Computed values

formula, space group, case, method, remark, a_iso(¹¹B) [MHz], A_dip(¹¹B) (A∥ = A_iso + 2A_dip) [MHz]
BN, F-43m, "Be on B's site next to a vacancy of N, charge -1, spin 1/2, about Cs symmetry, nucleus: B with 4 N at 1.54 to 1.57 Å, 2.48 Å from the atom with the most spin, mean of 2 alike", HSE06, in a test radical the isotropic part was over 25% off the all-electron value, 18.2, 1.80